DFT results

LDA+U predicts that Cs3CuF6 (P-1) has a largest spin moment on one atom of 1.089 μB.
PBEsol+SOC gives LiRuF6 (P312) a largest spin moment on one atom of 2.041 μB and a largest orbital moment on one atom, in size of 0.040 μB.